Computed values

ordered Hf0.5Ti0.5O2, film, in (100) orientation,, ca. 12 Å thick, in the ordered crystal's own setting, outermost O sites occupied by Te; PBEsol; theoretical Eg (direct): 0.508 eV
Ba2SrTi3O9 [Pm], neutral Ti antisite on the Ba site (site 2 of 2), 30-atom cell, chemical potentials of the pure elements; PBEsol (remark: doubtful); defect formation enthalpy ΔHf: 3.0 eV
(010) ordered Na0.5Li0.5AlO2 surface [C2/m], 4.3 Å thick film; PBE (remark: doubtful: it includes the strain energy of another functional's geometry); specific surface energy: 1.8 J m⁻²
(110) FePt2Ni surface [P4/mmm], 7.7 Å thick film; PBE; specific surface energy: 2.1 J m⁻²
(110) Ba2AgSb surface [Fm-3m], 11.6 Å thick film; PET-OMAD-S (machine-learned potential); specific surface energy: 0.4 J m⁻²
zinc silicon nitride [P3m1]; PBE; cell parameter a: 3.070 Å; unit-cell edge length c: 5.266 Å
In4Al3GaP8 [P3m1]; MACE-MPA-0 (machine-learned potential); enthalpy of formation: -0.4 eV per atom
Sn3Si5Ge4 [P31m]; GFN1-xTB (tight binding); average volume per atom: 25 Å³/atom
(101) europium iron arsenide surface [I4/mmm], 11.0 Å thick film; r2SCAN (remark: doubtful); vacuum work function: 4.5 eV
ordered Sb2Se1.5Te1.5 [P-1], neutral Sb vacancy (next to 4 Se and 2 Te), 30-atom cell, chemical potentials of the pure elements; PBE+D3(BJ); defect formation enthalpy ΔHf: 1.6 eV
(0001) beta-silicon nitride surface, 4.4 Å thick film; PBEsol; theoretical band gap: 1.2 eV [experiment: bulk Si3N4 (amorphous): band gap = 5.0 eV (stoichiometric)]
(110) aluminum nitride surface [F-43m], 20.1 Å thick film; PBEsol; electron affinity (EA): 3.1 eV [experiment: AlN (wurtzite, P63mc): electron affinity = 1.9 eV (298 K)]
(0001) Fe3Sn surface [P63/mmc], 8.5 Å thick film; WC; density of electronic states g(E) within roughly 0.2 eV on either side of the Fermi level: 0.807 states/eV per atom; DOS spin polarization near EF: -34.27 %; maximum local spin moment: 2.509 μ_B
LaZn2 [Imma], (110) surface, 9.8 Å film; PBEsol; average distance from each atom to its closest neighbor: 2.719 Å; separation of the film's two opposite outermost atomic planes: 8.753 Å; smallest interatomic separation: 2.561 Å
NbMoAl6 [P4/mmm], Sn substituting for Al (next to 8 Al and 4 Mo), 1 in 24; PBEsol (remark: doubtful: it includes the strain energy of another functional's geometry); substitutional energy: 1.4 eV
cadmium metastannate [R32]; r2SCAN; cell parameter a: 5.569 Å; unit-cell edge length c: 14.40 Å
ordered CdTe0.5S0.5 [P4/mmm]; r²SCAN+D4; theoretical band gap: 0.0 eV
(101) Sc2Co surface [I4/mcm], 4.2 Å thick film; PBE; density of electronic states g(E) within roughly 0.2 eV on either side of the Fermi level: 1.144 states/eV per atom
titanium monosilicide [Cmmm], substitutional In impurity at the Si site, +0.8% biaxial strain in the (010) plane, 1/16 doping; PBEsol; substitutional energy: 1.3 eV
(100) hafnia surface [P42/nmc], 7.1 Å thick film; PBE (remark: doubtful: it includes the strain energy of another functional's geometry); specific surface energy: 1.0 J m⁻²
Ge6Te5S, isolated sheet; PBE0@PBE; electron affinity (EA): 2.9 eV
t-zirconium dioxide, substitutional Sc impurity at the Zr site, 1 of 8 replaced; r²SCAN+rVV10; total magnetic moment per cell: 0.988 μ_B; maximum local spin moment: 0.079 μ_B
magnesia, film, in (110) orientation,, t ≈ 7 Å, outermost Mg atoms replaced with Ni; LDA; density of electronic states g(E) within roughly 0.2 eV on either side of the Fermi level: 0.676 states/eV per atom; DOS spin polarization near EF: -76.66 %; maximum local spin moment: 1.424 μ_B
δ-WN [P-6m2], Mo substituting for W, 1 in 18; LAK (remark: doubtful: it includes the strain energy of another functional's geometry); substitutional energy: -0.7 eV